Compound	Space group	Theory	Result
Ba2IrPdGa6	No. 166	r2SCAN	unsigned quadrupole coupling constant (QCC) of Pd 68.0 MHz; highest Pd NQR frequency 20.4 MHz; electric field gradient V_zz at Ga -10.7 ×10²¹ V/m²; Ga quadrupolar asymmetry parameter η_Q 0.38; unsigned quadrupole coupling constant (QCC) of Ga 44.1 MHz; highest Ga NQR frequency 22.6 MHz
CaScAu4Ga2	No. 166	r2SCAN	unsigned quadrupole coupling constant (QCC) of Sc 0.862 MHz; highest Sc NQR frequency 0.185 MHz; electric field gradient V_zz at Ga 5.32 ×10²¹ V/m²; Ga quadrupolar asymmetry parameter η_Q 0.00; unsigned quadrupole coupling constant (QCC) of Ga 22.0 MHz; highest Ga NQR frequency 11.0 MHz